When CuAsTe in Pmn21, orthorhombic is calculated with HSE (remark: doubtful: it includes the strain energy of another functional's geometry), the formation energy is 0.1 eV/atom.
When the Sr-Ca-Rh-Mg compound SrCa3Rh6Mg2 in R3m, rhombohedral is calculated with PET-OMat-S (machine-learned potential), the formation energy is -0.4 eV/atom.